{"compound": "HfTiIr2Co2Ga2", "space_group": "P-4m2, no. 115", "method": "mBEEF", "magnetic moment [μ_B/atom]": 0.25}
{"compound": "PbCd2SnTe4", "space_group": "Pmmm, no. 47", "method": "SevenNet-l3i5 (machine-learned potential)", "atomic volume [Å^3/atom]": 31.4}
{"compound": "MnVB6", "space_group": "Cm, no. 8", "method": "hybrid DFT (HSE06)", "magnetic moment [μ_B/atom]": 0.21}
{"compound": "LuCuCoP2", "space_group": "I-4m2, no. 119", "method": "DFT (PBEsol)", "atomic volume [Å^3/atom]": 13.5}
{"compound": "wurtzite-stannite Cu2CdGeS4", "space_group": "Pmn21, no. 31", "system": "+0.8% uniaxial strain along [001]", "method": "DFT (r2SCAN)", "CBM effective mass [m0]": 0.15}
{"compound": "Cs2Rb2AgAuP2", "space_group": "C2", "system": "+2.4% shear strain between [010] and [100]", "method": "hybrid DFT (HSE06)", "computed energy band gap [eV]": 1.62}
{"compound": "HfZrSeO5", "space_group": "Pm, no. 6", "method": "optPBE-vdW", "formation energy [eV per atom]": -2.53}
{"compound": "Ti5Ir", "space_group": "P4/mmm", "method": "DFT (PBEsol)", "atomic volume [Å^3/atom]": 15.9}
{"compound": "RbTiBr3", "space_group": "P63/mmc, no. 194", "system": "-2.4% biaxial strain in the (11-20) plane", "method": "hybrid DFT (HSE06)", "remark": "doubtful: the k-mesh, or the interpolation on it, may be too coarse", "max. atomic spin moment ms [Bohr magnetons]": 0.756}
{"compound": "Ba4Zr3TiO12", "space_group": "P4/mmm, no. 123", "system": "at 2 GPa", "method": "AM05", "CBM effective mass [m0]": 0.70}
{"compound": "Nb2Mn4GeSi", "space_group": "P4/mmm, no. 123", "method": "DFT (PBEsol)", "electronic density of states near the Fermi level (within about 0.2 eV) [states/eV per atom]": 0.934, "spin polarization near the Fermi level [%]": -48.86, "isotropic shear modulus μ (Hill approximation) [GPa]": 97.94, "modulus of elasticity (Hill average) [GPa]": 257.7, "elastic constant C11 [GPa]": 352.2, "elastic constant C12 [GPa]": 160.7}
{"compound": "NbFePd4", "space_group": "Cmmm, no. 65", "method": "DFT (PBEsol)", "electronic density of states near the Fermi level (within about 0.4 eV) [states/eV per atom]": 0.711, "max. atomic spin moment ms [Bohr magnetons]": 2.415}